First-principles data

At the PBEsol+SOC level, Sn3Si5 in R3m shows a calculated band gap of 0.0 eV.